Calculated properties

With DFT (r2SCAN), we obtain for Ga3P2As (#119) a volume of 21.0 Å³ per atom.